Relaxed structures from a DFT study of C on O's site in a stack of amorphous HfO2 and amorphous SiO2 between TiN(001) electrodes with 1.7 more O per nm²

They can include metastable forms and reference structures, such as a clean host or a free molecule. Learned potentials proposed many of the starting structures, and made any amorphous part.

A periodic cell (CHf35N65O121Si24Ti65), relaxed in r2SCAN:
311
Lattice="10.79 0 0 0 10.79 0 -0.2897 2.055 31.5144" pbc="T T T"
N 6.313 0.26 0.03
Ti 8.31 0.627 0.033
N 3.884 1.92 0.031
N 5.47 4.388 0.01
N 4.627 8.505 0.05
N 8.782 9.362 0.024
N 2.188 10.162 0.005
Ti 3.423 3.989 0.133
N 9.622 5.241 0.108
Ti 0.929 5.648 0.114
Ti 5.048 6.454 0.146
N 7.117 6.847 0.075
Ti 2.591 8.09 0.132
Ti 4.265 10.585 0.067
Ti 5.875 2.32 0.172
N 7.907 2.764 0.151
Ti 10.478 1.069 2.019
N 1.726 1.473 2.028
N 0.081 9.79 2.043
N 8.392 0.651 2.085
Ti 3.76 1.868 2.12
N 5.894 2.308 2.135
Ti 8.047 2.745 2.123
N 10.05 3.138 2.083
Ti 1.282 3.493 2.102
N 3.399 3.965 2.111
N 7.555 4.8 2.12
Ti 9.596 5.209 2.113
N 0.91 5.627 2.093
Ti 2.985 6.037 2.121
N 5.07 6.463 2.123
Ti 7.173 6.884 2.133
N 9.22 7.291 2.092
Ti 0.459 7.737 2.127
N 2.567 8.124 2.106
N 6.739 8.948 2.105
Ti 8.812 9.347 2.12
Ti 2.135 10.234 2.085
N 4.229 10.609 2.115
Ti 6.305 0.223 2.159
Ti 5.522 4.397 2.173
Ti 4.674 8.549 2.155
N 10.467 1.071 4.19
N 3.817 1.895 4.246
Ti 5.897 2.302 4.24
N 7.979 2.728 4.242
N 1.325 3.552 4.211
Ti 3.398 3.97 4.218
N 5.488 4.386 4.242
N 9.633 5.217 4.231
Ti 0.929 5.637 4.203
N 2.993 6.05 4.243
Ti 5.06 6.461 4.214
N 7.155 6.875 4.248
N 0.505 7.715 4.218
Ti 2.57 8.123 4.222
N 4.666 8.54 4.242
Ti 6.753 8.961 4.235
N 8.815 9.367 4.216
Ti 0.091 9.795 4.241
N 2.161 10.207 4.239
Ti 4.24 10.623 4.233
N 6.323 11.022 4.244
Ti 8.397 0.655 4.256
Ti 1.741 1.48 4.256
Ti 10.052 3.134 4.29
Ti 7.57 4.795 4.279
Ti 9.23 7.297 4.26
N 5.901 2.307 6.345
Ti 1.307 3.564 6.328
N 3.401 3.98 6.319
Ti 5.493 4.393 6.313
Ti 9.633 5.225 6.322
N 0.922 5.644 6.343
N 5.083 6.467 6.324
Ti 0.515 7.723 6.316
N 2.596 8.134 6.334
Ti 4.687 8.539 6.324
Ti 8.832 9.367 6.319
Ti 6.332 11.008 6.341
N 8.4 0.653 6.36
Ti 10.479 1.062 6.372
N 1.746 1.488 6.363
Ti 3.814 1.907 6.407
Ti 7.973 2.737 6.376
N 10.042 3.142 6.382
N 7.565 4.8 6.372
Ti 3.02 6.06 6.388
Ti 7.144 6.872 6.388
N 9.235 7.293 6.376
N 6.757 8.955 6.389
N 0.101 9.79 6.361
Ti 2.166 10.201 6.396
N 4.25 10.613 6.366
Ti 8.376 0.621 8.438
Ti 1.706 1.547 8.429
Ti 5.887 2.315 8.42
Ti 10.06 3.195 8.426
N 1.302 3.598 8.438
Ti 3.39 4.004 8.365
N 5.473 4.395 8.367
N 9.649 5.215 8.41
Ti 0.876 5.671 8.428
Ti 5.116 6.478 8.396
N 0.527 7.722 8.429
Ti 2.61 8.128 8.409
N 4.718 8.554 8.396
N 8.843 9.364 8.404
Ti 0.07 9.737 8.448
Ti 4.321 10.55 8.382
N 10.482 1.074 8.544
N 3.807 1.897 8.533
Ti 7.556 4.755 8.452
N 3.018 6.06 8.514
N 7.181 6.871 8.547
Ti 9.295 7.28 8.465
Ti 6.796 9.014 8.536
N 6.322 11.019 8.469
N 7.97 2.716 8.605
N 2.221 10.206 8.695
O 2.863 8.055 10.431
O 5.793 2.455 10.474
O 7.535 4.736 10.5
O 5.152 6.433 10.533
O 9.197 7.081 10.542
O 0.156 9.872 10.473
O 8.478 11.455 10.482
O 1.627 1.895 10.581
O 3.081 4.004 10.558
O 0.975 5.783 10.573
O 7.12 8.878 10.614
Hf 3.812 2.081 10.684
O 10.049 3.031 10.682
Hf 3.221 6.093 10.668
Hf 7.144 6.765 10.734
Hf 7.733 2.739 10.942
Hf 2.128 9.785 11.015
Hf 10.559 0.98 11.069
O 3.941 10.826 11.207
Hf 0.984 3.921 11.392
Hf 10.452 7.048 12.037
Hf 7.897 10.122 12.036
O 1.352 8.174 12.373
O 6.817 1.144 12.474
O 1.301 11.089 12.478
O 2.671 5.519 12.623
O 9.419 1.085 12.708
O 3.805 2.136 12.743
O 10.479 5.025 12.651
O 9.355 8.789 12.754
O 7.962 3.462 12.869
O 7.132 6.637 12.853
O 6.098 9.513 12.947
O 5.121 4.432 13.233
Hf 4.937 11.218 13.188
O 1.391 3.16 13.463
Hf 2.286 7.172 13.824
Hf 6.879 4.829 13.878
O 4.142 7.744 13.908
Hf 3.385 3.952 14.018
Hf 8.072 1.748 14.118
O 10.52 6.973 14.19
Hf 6.123 7.911 14.183
Hf 1.845 1.093 14.254
O 3.353 10.405 14.267
O 8.232 10.404 14.396
Hf -0.13 4.688 14.646
Hf 9.851 8.979 14.767
O 5.972 11.649 14.931
O 1.839 5.483 15.02
O 0.241 10.745 14.968
O 3.546 2.114 15.099
O 9.715 2.888 15.051
O 6.809 3.229 15.255
O 6.091 6.183 15.261
O 1.721 8.383 15.377
O 8.585 5.158 15.528
O 8.024 8.119 15.467
O 5.548 9.09 15.795
O 4.208 4.3 15.874
Hf 3.539 9.226 16.027
O 1.329 2.015 16.224
O 8.233 1.425 16.267
Hf 5.126 2.313 16.276
Hf 7.161 10.312 16.25
Hf 10.306 1.121 16.541
O 3.496 7.099 16.554
O 0.04 5.269 16.744
O 10.343 7.852 16.712
Hf 1.439 6.809 16.818
Hf 8.189 3.44 16.911
Hf 5.024 5.795 16.908
Hf 8.632 6.705 16.895
O 9.267 10.078 16.875
O 3.174 10.838 17.008
O 6.094 11.593 17.502
O 6.208 4.018 17.552
O 9.934 2.773 17.744
O 6.764 6.835 17.724
Hf 2.277 1.573 17.997
O 4.138 2.567 18.142
O 0.564 11.072 18.117
O 1.522 8.478 18.166
O 7.088 9.416 18.18
O 8.731 4.99 18.292
Hf 10.349 9.211 18.384
Hf 0.124 4.3 18.603
O 1.654 5.805 18.644
O 4.252 9.049 18.648
O 4.526 6.32 18.812
O 7.549 2.283 18.984
O 9.163 7.502 19.012
O 1.535 3.098 19.083
Hf 5.856 8.027 19.122
Hf 5.794 3.19 19.334
Hf 7.11 11.104 19.291
Hf 2.566 9.24 19.686
O 9.079 10.469 19.888
O 2.855 11.357 19.94
Hf 2.982 5.837 20.14
Hf 8.484 5.957 20.146
O 5.466 12.105 20.193
O 0.481 9.331 20.344
O 7.068 4.38 20.581
O 10.222 4.804 20.561
O 4.617 4.584 20.666
O 6.382 6.754 20.672
O 3.035 7.679 20.742
O 6.474 9.537 20.672
Si 4.056 11.755 20.956
Si 10.075 10.103 21.146
Si 5.935 5.315 21.32
O 1.78 5.192 21.596
O 4.34 10.374 21.757
O -0.075 11.344 21.924
O 3.884 2.206 21.979
Si 0.366 4.563 21.967
O 8.482 6.246 22.064
Si 5.88 9.914 22.136
O 9.328 9.129 22.213
O 0.508 2.991 22.271
O 6.738 11.142 22.784
O 5.808 5.286 22.912
Si 0.585 1.568 22.989
O 5.754 8.736 23.226
O 10.421 5.169 23.278
O 2.116 11.927 23.348
O 6.634 2.894 23.483
Si 9.001 5.917 23.543
O 0.703 8.529 23.516
Si 3.503 1.938 23.563
Si 9.875 8.699 23.694
O 3.266 9.208 23.981
Si 6.389 12.171 24.021
Si 6.47 4.389 24.108
O 4.771 11.955 24.245
O 9.224 7.344 24.26
O 7.932 5.029 24.393
Si 4.696 8.587 24.442
O -0.186 12.247 24.4
O 3.263 3.248 24.47
Si 1.82 8.899 24.636
O 4.412 7.034 24.793
O 9.58 9.868 24.762
O 7.32 11.975 25.312
O 5.481 4.299 25.395
O 1.298 10.213 25.4
Si -0.155 10.938 25.377
O 1.988 7.652 25.659
Si 3.923 3.956 25.791
O 5.2 9.261 25.828
Si 3.336 6.831 26.017
O 3.048 5.274 26.097
O 10.311 11.357 26.866
Si 7.31 11.76 26.945
O 3.795 3.137 27.163
O 7.901 10.27 27.181
O 5.719 11.867 27.265
O 3.998 7.472 27.357
Si 4.94 8.802 27.391
O 8.649 7.553 27.525
O 10.483 2.997 27.737
O 1.854 12.286 27.671
O 8.03 2.165 27.786
O 8.437 4.779 27.805
Si 0.26 12.275 27.982
O 6.318 8.507 28.138
Si 7.906 8.919 28.098
O 4.185 9.985 28.219
Si 9.026 3.356 28.337
Si 2.878 2.541 28.376
Si 8.666 6.246 28.534
Si 5.037 11.326 28.628
O 3.991 12.442 29.259
O 2.086 3.498 29.367
O 10.025 6.025 29.386
O -0.099 11.699 29.422
O 8.654 9.251 29.482
O 7.431 6.529 29.557
O 6.255 11.022 29.597
N 9.21 3.435 30.091
C 10.174 3.134 31.116
Ti 9.795 5.256 31.12
Ti 1.576 3.554 31.253
Ti 8.892 9.328 31.297
Ti -0.148 11.742 31.287
Ti 7.22 6.824 31.364
N 1.062 5.606 31.503
N 2.703 8.089 31.48
N 0.213 9.712 31.502
Ti 6.439 10.997 31.46

A periodic cell (Hf35N65O122Si24Ti65), relaxed in r2SCAN:
311
Lattice="10.79 0 0 0 10.79 0 -0.2897 2.055 31.5144" pbc="T T T"
N 3.933 1.935 0.038
N 5.537 4.414 0.025
N 0.565 7.725 -0.001
N 2.237 10.224 0.049
N 6.376 0.275 0.074
O 10.52 1.14 0.058
N 8.063 2.764 0.121
N 9.698 5.245 0.072
Ti 1.011 5.7 0.149
N 7.181 6.871 0.084
N 4.686 8.542 0.077
N 8.87 9.385 0.053
Ti 4.329 10.613 0.087
Ti 5.94 2.32 0.174
Ti 3.485 4.024 0.154
Ti 5.122 6.486 0.159
Ti 2.662 8.141 0.159
Ti 10.527 1.095 2.14
N 1.805 1.507 2.092
Ti 3.865 1.904 2.145
N 5.977 2.331 2.14
Ti 8.108 2.73 2.116
N 10.123 3.167 2.105
Ti 1.363 3.525 2.134
N 3.473 3.994 2.131
N 7.629 4.815 2.123
N 0.975 5.658 2.118
Ti 3.061 6.07 2.142
N 5.142 6.49 2.137
Ti 7.238 6.913 2.137
N 9.283 7.319 2.105
N 2.632 8.16 2.13
N 6.81 8.979 2.11
Ti 8.877 9.415 2.115
N 0.146 9.817 2.077
Ti 2.188 10.27 2.12
N 4.312 10.64 2.131
Ti 6.433 0.256 2.166
N 8.473 0.681 2.166
Ti 5.6 4.425 2.178
Ti 9.656 5.229 2.154
Ti 0.52 7.76 2.157
Ti 4.742 8.575 2.175
N 10.534 1.097 4.245
Ti 5.966 2.322 4.227
N 1.392 3.58 4.238
Ti 3.462 3.994 4.236
N 9.696 5.242 4.243
Ti 0.99 5.671 4.215
Ti 5.131 6.491 4.229
N 0.568 7.742 4.242
Ti 2.638 8.156 4.24
Ti 6.819 8.991 4.248
N 8.877 9.394 4.235
Ti 8.452 0.687 4.327
Ti 1.83 1.506 4.291
N 3.884 1.923 4.273
N 8.045 2.751 4.264
Ti 10.111 3.168 4.295
N 5.554 4.411 4.253
Ti 7.635 4.815 4.29
N 3.059 6.077 4.262
N 7.217 6.9 4.257
Ti 9.288 7.311 4.275
N 4.732 8.565 4.26
Ti 0.151 9.812 4.266
N 2.228 10.233 4.264
Ti 4.308 10.648 4.264
N 6.39 11.047 4.26
N 3.461 4.004 6.338
Ti 5.552 4.419 6.328
Ti 9.692 5.245 6.328
N 5.143 6.489 6.34
Ti 0.574 7.746 6.332
Ti 4.745 8.558 6.341
Ti 8.889 9.386 6.348
N 8.457 0.676 6.401
Ti 10.537 1.086 6.372
N 1.806 1.512 6.391
Ti 3.881 1.936 6.431
N 5.961 2.331 6.36
Ti 8.025 2.759 6.412
N 10.101 3.166 6.408
Ti 1.369 3.587 6.354
N 7.622 4.823 6.381
N 0.981 5.668 6.361
Ti 3.082 6.082 6.405
Ti 7.2 6.896 6.402
N 9.293 7.315 6.389
N 2.655 8.157 6.356
N 6.814 8.978 6.408
N 0.16 9.812 6.391
Ti 2.225 10.227 6.417
N 4.31 10.637 6.384
Ti 6.39 11.031 6.356
Ti 5.933 2.342 8.443
Ti 3.446 4.023 8.385
N 5.527 4.417 8.381
N 9.702 5.235 8.422
Ti 5.165 6.505 8.412
N 0.581 7.743 8.443
Ti 2.662 8.152 8.432
N 4.77 8.575 8.415
N 8.896 9.383 8.425
Ti 4.373 10.572 8.396
Ti 8.429 0.64 8.453
Ti 1.758 1.562 8.451
Ti 10.114 3.222 8.454
N 1.356 3.62 8.463
Ti 7.611 4.778 8.461
Ti 0.928 5.69 8.45
N 3.071 6.081 8.541
Ti 9.345 7.307 8.476
Ti 0.13 9.755 8.473
N 6.375 11.04 8.484
N 10.534 1.097 8.559
N 3.858 1.918 8.551
N 8.021 2.74 8.622
N 7.23 6.895 8.554
Ti 6.844 9.032 8.557
N 2.269 10.225 8.714
O 5.838 2.477 10.488
O 7.584 4.763 10.509
O 5.196 6.451 10.542
O 9.239 7.108 10.545
O 2.905 8.07 10.453
O 0.2 9.892 10.491
O 8.522 11.47 10.501
O 1.672 1.907 10.608
O 3.133 4.019 10.576
O 1.017 5.804 10.576
O 7.15 8.899 10.612
Hf 3.859 2.094 10.699
O 10.092 3.04 10.695
Hf 3.265 6.108 10.698
Hf 7.186 6.785 10.74
Hf 7.78 2.76 10.933
Hf 10.596 0.997 11.105
Hf 2.161 9.792 11.054
O 3.968 10.836 11.225
Hf 1.031 3.936 11.402
Hf 10.487 7.064 12.042
Hf 7.912 10.137 12.044
O 1.387 8.18 12.402
O 6.822 1.136 12.485
O 1.318 11.092 12.511
O 10.494 5.041 12.636
O 2.636 5.508 12.635
O 9.439 1.093 12.735
O 3.874 2.148 12.752
O 7.159 6.662 12.85
O 9.376 8.807 12.751
O 7.978 3.473 12.854
O 6.112 9.508 12.944
O 5.098 4.474 13.161
Hf 4.93 11.189 13.207
O 1.404 3.144 13.447
Hf 6.852 4.838 13.821
Hf 2.315 7.17 13.858
O 4.168 7.711 13.854
Hf 3.392 3.914 13.976
Hf 8.053 1.754 14.104
O 10.501 6.979 14.195
Hf 6.131 7.913 14.189
Hf 1.835 1.06 14.313
O 3.352 10.38 14.282
O 8.222 10.405 14.411
Hf 10.645 4.739 14.628
Hf 9.82 8.987 14.766
O 5.954 11.639 14.948
O 1.8 5.486 15.046
O 0.207 10.73 15.012
O 3.515 2.098 15.101
O 9.677 2.945 15.06
O 6.774 3.241 15.185
O 6.068 6.165 15.233
O 1.737 8.388 15.4
O 8.558 5.2 15.488
O 8.005 8.122 15.478
O 4.21 4.266 15.827
O 5.527 9.092 15.79
Hf 3.538 9.22 16.108
O 8.194 1.462 16.244
O 1.269 2.027 16.227
Hf 5.112 2.299 16.276
Hf 7.134 10.327 16.273
O 3.484 7.052 16.526
Hf 10.252 1.126 16.566
O 10.323 7.91 16.704
Hf 8.217 3.515 16.774
O -0.047 5.33 16.755
Hf 1.406 6.822 16.826
Hf 5.009 5.74 16.875
Hf 8.632 6.727 16.911
O 9.184 10.112 16.948
O 3.134 10.887 16.966
O 6.229 3.916 17.527
O 6.089 11.609 17.538
O 9.875 2.789 17.74
O 6.728 6.788 17.707
Hf 2.24 1.592 17.99
O 4.096 2.564 18.117
O 0.506 11.078 18.127
O 1.476 8.469 18.202
O 6.99 9.36 18.165
O 8.671 4.982 18.27
Hf 10.31 9.23 18.413
O 4.137 8.999 18.538
Hf 0.066 4.311 18.604
O 1.611 5.795 18.633
O 4.474 6.235 18.771
O 9.139 7.475 18.991
O 1.493 3.122 19.079
Hf 5.744 7.954 19.071
O 7.534 2.139 19.205
Hf 5.816 3.091 19.326
Hf 7.031 11.009 19.348
Hf 2.527 9.188 19.733
O 9.004 10.345 19.933
O 2.72 11.334 19.877
Hf 2.949 5.74 20.118
Hf 8.414 5.944 20.132
O 5.32 12.023 20.148
O 0.453 9.316 20.396
O 7.04 4.336 20.567
O 4.582 4.496 20.635
O 10.158 4.797 20.554
O 6.309 6.691 20.635
O 6.298 9.396 20.616
O 3.066 7.591 20.712
Si 3.913 11.716 20.901
Si 10.014 10.047 21.198
Si 5.885 5.249 21.292
O 1.729 5.123 21.574
O 4.126 10.262 21.633
O 3.731 2.154 21.933
Si 0.295 4.547 21.963
O 8.417 6.252 22.049
Si 5.675 9.828 22.041
O 10.572 11.34 21.953
O 0.361 2.98 22.315
O 9.294 9.087 22.291
O 6.513 11.144 22.503
O 5.755 5.2 22.882
Si 0.435 1.554 23.03
O 5.641 8.743 23.22
O 10.38 5.213 23.259
O 1.97 11.913 23.353
Si 3.361 1.912 23.524
O 6.57 2.797 23.514
Si 8.933 5.903 23.528
O 0.648 8.477 23.618
Si 9.821 8.662 23.78
Si 6.22 12.044 23.845
O 3.194 9.202 24.023
Si 6.42 4.316 24.089
O 4.615 11.867 24.131
O 7.887 4.955 24.336
O 9.124 7.308 24.297
O 3.199 3.217 24.456
Si 4.624 8.577 24.469
O 10.493 12.211 24.462
Si 1.767 8.892 24.719
O 4.353 7.018 24.802
O 9.552 9.817 24.869
O 7.076 11.448 25.033
O 5.422 4.275 25.366
O 1.259 10.221 25.463
Si -0.207 10.923 25.471
Si 3.872 3.933 25.771
O 1.975 7.668 25.763
O 5.152 9.223 25.855
O 2.998 5.252 26.09
Si 3.314 6.807 26.056
Si 7.199 11.631 26.65
O 7.935 2.265 26.821
O 10.286 11.343 26.968
O 3.778 3.126 27.152
O 7.897 10.263 27.168
O 5.685 11.798 27.215
O 4.023 7.408 27.395
Si 4.937 8.761 27.423
O 8.292 4.872 27.493
O 8.69 7.55 27.592
O 10.225 3.042 27.749
O 1.729 12.438 27.655
Si 8.611 3.308 27.9
Si 0.14 12.402 28.023
O 6.338 8.504 28.142
Si 7.925 8.925 28.107
O 4.186 9.941 28.259
Si 2.854 2.559 28.373
Si 8.556 6.155 28.475
Si 5.035 11.309 28.613
O 3.96 12.418 29.222
N 8.084 2.946 29.442
O 2.11 3.533 29.401
O 9.826 5.7 29.411
O 7.357 6.5 29.525
O 8.677 9.293 29.485
O -0.075 11.882 29.517
O 6.24 11.034 29.606
Ti 8.111 2.774 31.149
Ti 9.868 5.377 31.227
Ti 1.722 3.585 31.288
Ti 7.274 6.822 31.333
Ti 8.934 9.335 31.298
Ti -0.135 11.734 31.344
N 1.122 5.628 31.51
N 2.773 8.13 31.506
Ti 6.502 11.05 31.456
